DFT results

Q: What does TM give for Al4N3P [P3m1] (at p = 3 GPa)?
A: The density of electronic states g(E) within roughly 0.2 eV on either side of the Fermi level is 0.078 states/eV per atom.

Task: estimate the optB86b-vdW result for ZrPd2Mg [P63/mmc].
Answer: ΔH_f -0.65 eV/atom

Q: What does HSE06 give for HfNbSi2C4 [P3m1]?
A: The computed bandgap is 0.00 eV.

Task: estimate the r2SCAN+rVV10 result for NbFe4Pd [F-43m].
Answer: density of electronic states g(E) within roughly 0.2 eV on either side of the Fermi level 0.607 states/eV per atom, DOS spin polarization near E_F -38.13 % and maximum local spin moment 2.611 μ_B